Simulation summary

RPBE//rev-vdW-DF2 predicts that the reaction SiCl3N(C(CH3)(NCH3))(CH3)* → SiCl2N(C(CH3)(NCH3))(CH3)* + Cl* on Si-terminated CoSi2(111) (remark: the saddle is mainly another motion than the bond's breaking) has a transition-state energy relative to the gas-phase reactant of 2.04 eV.
rev-vdW-DF2 gives the reaction chd* → cyclo[CH2CHCHCHCHCH]* + H* on Ir(111) precovered with 11.6 F per nm² (1.03 nm² cell, chd: 1,3-cyclohexadiene) (remark: this method missed its lab check on clean surfaces' barriers; any barrier to entering the layer is left out) a transition-state energy relative to the gas-phase reactant of -2.71 eV.
RPBE//rev-vdW-DF2 gives the reaction HCl* → Cl* + H* on Mo(110) precovered with 8.0 Cl per nm² (1.12 nm² cell) (remark: the layer rearranges into a higher form than its reference, and a lower one may exist; any barrier to entering the layer is left out; the saddle is mainly another motion than the bond's breaking) a transition-state energy relative to the gas-phase reactant of 0.88 eV.
rev-vdW-DF2 gives the reaction Ti(CH3CH(CH3)O)4* → Ti(CH3CH(CH3)O)3* + CH3CH(CH3)O* on Si-terminated C54-TiSi2(111) precovered with 17.6 Ti per nm² (periodic surface cell of 1.82 square nanometres) (remark: this method missed its lab check on clean surfaces' barriers; only an estimate, as no saddle converged) a transition-state energy relative to the gas-phase reactant of -5.11 eV and an E$_{TS}$(covered) − E$_{TS}$(clean), both relative to the gas phase of -4.59 eV.
RPBE//rev-vdW-DF2 gives cleavage of hydrogen from surface-bound Si$_{3}$H$_{8}$, with SiH$_{3}$SiHSiH$_{3}$ and H both staying adsorbed, on tetragonal WSi$_{2}$(112) terminated by silicon a transition-state energy relative to the gas-phase reactant of 0.70 eV.
RPBE//rev-vdW-DF2 predicts that the reaction Ni(acac)2* → Ni(acac)* + acac* on Al/Ni-terminated NiAl(110) precovered with 2.4 CH3 per nm² (1.64 nm² cell, acac: acetylacetonate) (remark: any barrier to entering the layer is left out; only an estimate, as no saddle converged) has a transition-state energy relative to the gas-phase reactant of 1.40 eV.
rev-vdW-DF2 gives the reaction Ru(C2H5)Cp(CO)2* → Ru(C2H4)Cp(CO)2* + H* on Ru(0001) precovered with 10.1 O per nm² (periodic surface cell of 1.59 square nanometres) (remark: this method missed its lab check on clean surfaces' barriers; any barrier to entering the layer is left out) a transition-state energy relative to the gas-phase reactant of -0.40 eV.
RPBE//rev-vdW-DF2 gives the decomposition of surface-bound SiI$_{3}$OCH$_{3}$ to surface-bound CH$_{3}$O and SiI$_{3}$ on silicon-terminated NbSi$_{2}$(10$\bar{1}$2) (remark: the path may rise further; a lower path, on which other bonds change too, may exist; only an estimate, as no saddle converged; further bonds break past the saddle) a transition-state energy relative to the gas-phase reactant of 0.94 eV.
RPBE//rev-vdW-DF2 gives SiHI$_{3}$* → SiHI$_{2}$* + I* on Cu(111) (remark: it probably has a faster way to split; a reactant or product has no intact minimum) a transition-state energy relative to the gas-phase reactant of 0.76 eV.
RPBE//rev-vdW-DF2 predicts that the reaction CH3CH(CH3)CH3* → CH3CH(CH2)CH3* + H* on Al-terminated γ-TiAl(110) has a transition-state energy relative to the gas-phase reactant of 1.97 eV.
optB88-vdW//rev-vdW-DF2 gives the reaction O2* → 2 O* on Rh(111) precovered with 4.0 Cl per nm² (1.01 nm² cell) (remark: the same calculation in rev-vdW-DF2 missed its lab check on clean surfaces' barriers; any barrier to entering the layer is left out) a transition-state energy relative to the gas-phase reactant of -1.42 eV.
RPBE//rev-vdW-DF2 gives AlH$_{2}$Cl* → AlH$_{2}$* + Cl* on Al/Ir-terminated IrAl(110) a transition-state energy relative to the gas-phase reactant of -2.02 eV.